{"compound": "tetragonal PtS", "space_group": "P42/mmc, #131", "system": "at 7.5 GPa", "method": "DFT (PBEsol)", "remark": "doubtful", "CTE perpendicular to c at 300 K [×10⁻⁶ K⁻¹]": 0.521}